Simulation summary

the gas-phase conversion of SiCl₃I to SiCl₂I₂ via protonolysis by HI with release of HCl was studied in r2SCAN-D4//ωB97X-D3(BJ), where its ΔrH(298 K) equals 19.2 kJ/mol.
the gas-phase oxidative addition MoHCp(CO)2 + N2H4 → MoH(NH2)2Cp(CO)2 was studied in ωB97M-V//ωB97X-D3(BJ) (remark: this method missed its lab check on transition metals' reaction enthalpies), where its ΔrH(298 K) equals -140.8 kJ/mol, its reaction free energy ΔG at 100 °C and 1 bar equals -79.0 kJ/mol, its reaction free energy ΔG at 200 °C and 1 bar equals -63.0 kJ/mol, its reaction free energy ΔG at 300 °C and 1 bar equals -47.5 kJ/mol and its reaction free energy ΔG at 400 °C and 1 bar equals -32.4 kJ/mol.
the gas-phase protolysis Co(Me-amd)2 + HCl → Co(Me-amd)Cl + HMe-amd (HMe-amd: N,N'-dimethylacetamidine, Me-amd: N,N'-dimethylacetamidinate) was studied in PW6B95-D3(BJ)//ωB97X-D3(BJ) (remark: the same calculation in ωB97M-V missed its lab check on transition metals' reaction enthalpies), where its ΔrH(298 K) equals -38.2 kJ/mol.
Within CCSD(T)//ωB97X-D3(BJ), the gas-phase abstraction InCl3 + GeH3 → InCl2 + GeH3Cl is found to have a ΔrH(298 K) of -44.1 kJ/mol.
Within PW6B95-D3(BJ)//ωB97X-D3(BJ), the gas-phase ligand exchange SiH2Cl2 + SiH4 → SiH3Cl + SiH3Cl (remark: not checked against measurements) is found to have a ΔrH(298 K) of 7.6 kJ/mol.
the gas-phase conversion of WOF₄ to WO(CH₃S)F₃ via protonolysis by CH₃SH with release of HF was studied in r2SCAN-D4//ωB97X-D3(BJ) (remark: the same calculation in ωB97M-V missed its lab check on transition metals' reaction enthalpies), where its ΔrH(298 K) equals 53.7 kJ/mol.
Within PBE0-D3(BJ)//ωB97X-D3(BJ), CuH(acac)(CH₃) formation from Cu(acac) and CH₄ via gas-phase oxidative addition (acac: acetylacetonate) (remark: the same calculation in ωB97M-V missed its lab check on transition metals' reaction enthalpies; a species has a lower, rearranged form; a species is a high-lying triplet, not what would really form) is found to have a ΔrH(298 K) of 243.2 kJ/mol.
the gas-phase abstraction Si(CH3)3(N(CH3)2) + NH2 → Si(CH3)3(N(CH2)(CH3)) + NH3 was studied in ωB97M-V//ωB97X-D3(BJ), where its ΔrH(298 K) equals -69.9 kJ/mol, its reaction free energy ΔG at 100 °C and 1 bar equals -73.0 kJ/mol, its reaction free energy ΔG at 200 °C and 1 bar equals -74.0 kJ/mol, its reaction free energy ΔG at 300 °C and 1 bar equals -75.0 kJ/mol and its reaction free energy ΔG at 400 °C and 1 bar equals -76.1 kJ/mol.